Formula  Symmetry  System  Method  Remark  Result
Au  -  V_Au-mediated Mn_Au diffusion, path: the lowest for long-range travel  r2SCAN meta-GGA  -  migration barrier E_m 0.66 eV
Zr  P63/mmc  Ag hopping between interstitial positions  RPBE on r2SCAN geometries  not checked against measurements; activation energies built on it missed their lab check  energy barrier for migration parallel to [001] 0.21 eV; activation energy for migration in three dimensions 0.22 eV
TaN  P-6m2  Cu migration by the vacancy mechanism, on N's site, paired with a vacancy of N  HSE06 on r2SCAN geometries  not checked against measurements; a hybrid on so coarse a k-mesh is unreliable in a metal; activation energies built on it missed their lab check  migration barrier within the (001) plane 3.48 eV
Hf  P63/mmc  vacancy-mediated Cu diffusion, on Hf's site, paired with a vacancy of Hf  r2SCAN meta-GGA  not checked against measurements  migration barrier within the (001) plane 0.77 eV; upper bound on the migration barrier for three-dimensional diffusion 0.97 eV; highest transition-state energy among the impurity hops, referenced to the ground-state impurity–vacancy complex 0.77 eV; solute–vacancy binding energy (positive = attractive) 0.05 eV
atomic Ni adsorbed on the Al-terminated (111) facet of NiAl (structure type CsCl)  -  ideal cut, lowest-energy termination  r2SCAN meta-GGA  this method missed its lab check on pure metals' adatoms; this ideal face wouldn't be stable in equilibrium  diffusion barrier E_m 1.54 eV
baddeleyite-type HfO2  -  F hopping between interstitial positions, path: the lowest for long-range travel within one plane, charge -1  r2SCAN meta-GGA  not checked against measurements  migration barrier E_m 1.50 eV; activation volume for migration (positive when the barrier increases with pressure) 12.3 Å3; ∂E_m/∂ε_biax in the (001) plane, tensile strain positive -119 meV/%; change in migration barrier per unit tensile strain, uniaxial stress along [100] -113 meV/%
VN  P-6m2  Al migration by the vacancy mechanism, on V's site, paired with a vacancy of V  RPBE on r2SCAN geometries  not checked against measurements; a structure wasn't relaxed in its final electronic state; activation energies built on it missed their lab check  migration barrier within the (001) plane 2.48 eV; upper bound on the migration barrier for three-dimensional diffusion 2.92 eV; highest transition-state energy among the impurity hops, referenced to the ground-state impurity–vacancy complex 1.23 eV
4H-SiC  P63mc  Se migration by the vacancy mechanism, path: the lowest for long-range travel within one plane, on Si's site, paired with a vacancy of Si, charge -2  HSE06 hybrid DFT  not checked against measurements  migration barrier E_m 5.26 eV